Crystal & Space group & Case & Method & Result \\
\hline
RhSi & Pnma & Cr hopping between interstitial positions, b is the shortest and c the longest lattice vector & r²SCAN & Bader charge on Cr in the most stable configuration 0.60 e; μ(Cr) in the lowest-energy state 2.15 Bohr magnetons; defect-induced volume change upon relaxation, lowest-energy state 17.4 Å3; minimum Cr-Si distance in the ground state 2.23 angstrom; minimum Cr-Rh distance in the ground state 2.46 angstrom \\
Ta2N & P-31m & Cr migration by the interstitial mechanism & r²SCAN & Bader charge on Cr in the most stable configuration -0.74 e; μ(Cr) in the lowest-energy state 0 Bohr magnetons; defect-induced volume change upon relaxation, lowest-energy state 16.0 Å3; minimum Cr-N distance in the ground state 2.12 angstrom; minimum Cr-Ta distance in the ground state 2.35 angstrom \\